Simulation summary

Sn(NMe2)4 adsorbed on bare Ta(110), coverage 0.81 per nm², reacted: split into SnC6H18N3 (on Ta), C2H4N (on Ta) and 2 × H (on Ta), 1 Sn-N and 2 C-H bonds opened by r2SCAN+rVV10 → shortest bond from adsorbate Sn to surface Ta 2.86 Å, shortest bond from adsorbate N to surface Ta 2.17 Å, shortest bond from adsorbate C to surface Ta 2.22 Å, shortest bond from adsorbate H to surface Ta 1.92 Å